Q: What does rev-vdW-DF2//r2SCAN+rVV10 give for the etch step (*Si)3SiBr + HF(g) → (*Si)3SiF + HBr(g) (HF replacing Br) on Si(111):Br (1 Br per top Si) (simulation box with 1.15 nm² in-plane area) (remark: not checked against measurements)?
A: The adsorption energy E$_{ads}$ before reaction (negative = exothermic) is -0.17 eV, the reaction energy from separated reactants to separated products is -0.12 eV, the energy change on forming the adsorbed products from the separated reactants is -0.37 eV and the E$_{des}$ of the gaseous product is 0.25 eV.